Computed values

According to kinetic Monte Carlo on the mean of r2SCAN and BEEF-vdW, oxygen on Pt_ML/Ru(0001) exposed to 100 L O2 at 300 K has an oxygen coverage of 0.00 ML.
According to kinetic Monte Carlo on the mean of r2SCAN and BEEF-vdW, oxygen on Pd_ML/Au(111) exposed to 1000 L O2 at 200 K has an oxygen coverage of 0.24 ML.
According to kinetic Monte Carlo on r2SCAN (VASP), O/W(110) (1 L O2 at 350 K) has an oxygen coverage of 0.031 ML.
According to kinetic Monte Carlo on BEEF-vdW (Quantum ESPRESSO), O/Rh(111) (30 L O2 at 600 K) has an oxygen coverage of 0.46 ML.
At the kinetic Monte Carlo on r2SCAN (VASP) level, O/Ru(0001) (30 L O2 at 200 K) shows an oxygen coverage of 0.57 ML.